Computed values

r²SCAN+rVV10 run on a-SiO2 (4.1 OH/nm²), loss peak (mostly the O-H stretch of hydrogen-bonded OH bonded to Si) in the infrared difference spectrum (after less before, reacting groups only, field normal to the surface, 20 cm-1 line width) of the step O-H* + O-MoOCl3* → (O)2MoOCl2* + HCl (earlier: MoOCl4 binds at O-H and loses Cl as HCl), simulation cell of 1.5 nm² (remark: such values missed their lab check in r2SCAN+rVV10; one small patch, and a learned potential made the glass; the product may have lower forms) finished: harmonic vibrational frequency = 3607 cm-1